DFT results

## amorphous In-Ga-O with In:Ga = 1:1, O atom (neighbours Ga at 1.82 Å (which has 4 O), In at 2.13 Å (5 O), In at 2.34 Å (6 O); 3.25 Å from the defect) at an O vacancy holding two H (charge 0; as two H on metals; the missing O was bonded to 2 In and 1 Ga; nearest metals Ga at 1.9 Å, In at 2.1 Å, In at 2.2 Å, Ga at 3.6 Å and In at 3.7 Å)
LAK ΔSCF on r2SCAN geometries results
remark: not checked against measurements; a learned potential made the glass
core-level O 1s binding-energy shift (relative to its element's mean in the defect-free film): -0.34 eV

## t-HfO₂ (101) slab in vacuum (P42/nmc, 5 cation layers), indexed with a = 3.6 Å, b = 3.6 Å, c = 5.2 Å, clean slab biaxially strained by +1.5%
r2SCAN+rVV10 results
remark: not checked against measurements; it may have no barrier to the lower form; only metastable
mean bond length of O bound to 2 cations (at the surface): 2.02 Å
mean Bader charge of O bound to 2 cations (at the surface): -1.28 e
mean bond length of O bound to 3 cations (at the surface): 2.15 Å
mean Bader charge of O bound to 3 cations (at the surface): -1.34 e
mean bond length of O bound to 4 cations (at the surface): 2.22 Å
mean Bader charge of O bound to 4 cations (at the surface): -1.34 e

## SnO2 (P42/mnm) with Ti on 6.25% of the Sn sites (1.7×10²¹ cm⁻³), periodic array of neutral dopants, at the undoped r2SCAN lattice, no spin-orbit coupling
r2SCAN results
remark: the same calculation in HSE06 missed its lab check
calculated change in the band gap on doping (between the host-like band edges): 0.171 eV

## gaseous N,N'-dimethylacetamidine (HMe-amd), N atom (bonded to 2 C), in the isolated-molecule limit
PBEsol ΔSCF on r2SCAN+rVV10 geometries results
core-level N 1s binding energy (from the vacuum level, calibrated to one measured line): 403.23 eV
core-level N 1s binding-energy shift (relative to N bonded to 3 H in gaseous NH3): -2.29 eV

## wurtzite-structure GaN with 4.17% of its cation sites occupied by B, film orientation (0001), +3% biaxial strain, single quasi-random Ga₄₆B₂N₄₈ supercell, mono-domain
LDA results
remark: the same calculation in r2SCAN+rVV10 missed its lab check
piezoelectric constant d33,f of a clamped film (along its normal): 3.20 pm/V

## gaseous AsO2(OH)⁻, doublet, anion of: hydroxodioxoarsenic
ωB97X-D3(BJ) results
zero-point energy: 0.521 eV
lowest harmonic wavenumber: 254 cm-1
highest harmonic wavenumber: 3838 cm-1

## Si-terminated fluorite CoSi2(111) with one adsorbed Al atom per cell, cut with its top layer 0.77 Å above the next (Co) layer, 147 Å² surface cell
LAK + Boltzmann transport results
remark: the same calculation in r2SCAN missed its lab check on pure metals
diffuseness 1 - p of electron scattering (share of drift momentum lost, 0 if specular): 0.379
added resistivity times thickness per surface of a thick film: 7.23 μΩ cm nm
diffuse-scattering cross-section per defect: 12.0 Å²
rise in resistivity times thickness over the clean surface's, scaled to one defect per nm²: 2.28 μΩ cm nm

## diamond cubic Si, Sn–Au defect pair (SnSi–AuSi), charge -1, atom: Si with 3 Si at 2.33 to 2.34 Å and 1 Au at 2.36 Å, 2.4 Å from the defect
HSE06 ΔSCF on r2SCAN geometries results
remark: such values missed their lab check; one k-point can split like atoms by about 0.3 eV; the frozen core may make Si's shifts 10 to 20% too large
core-level Si 2p binding-energy shift (relative to the perfect crystal): -0.98 eV

## SiH + H⁺ dissociation channel of isolated SiH₂⁺
ωB97M-V//ωB97X-D3(BJ) results
remark: not checked against measurements
dissociation energy at 0 K: 7.68 eV

## zinc-blende GaP, O-on-P substitution (OP), lowest formation energy configuration for each q
DD-r2SCAN results
remark: not checked against measurements
lowest principal value of the elastic dipole (positive if it expands the crystal) (charge -1, Fermi level at the valence band top): -15.8 eV
middle principal value of the elastic dipole (positive if it expands the crystal) (charge -1, Fermi level at the valence band top): -11.3 eV
highest principal value of the elastic dipole (positive if it expands the crystal) (charge -1, Fermi level at the valence band top): 0.8 eV

## gaseous ReF, name: rhenium monofluoride
CCSD(T)//ωB97X-D3(BJ) results
remark: not checked against measurements; includes a large, rough spin-orbit shift; a ground state's spin is unsure
vertical ionization energy: 8.25 eV
adiabatic ionization energy: 8.24 eV
vertical electron affinity: 1.03 eV
adiabatic electron affinity: 1.32 eV

## the reaction CH3C* → CH3* + C* on Ru(10-15)
RPBE//rev-vdW-DF2 results
remark: not checked against measurements
reaction energy (each species adsorbed separately): -0.13 eV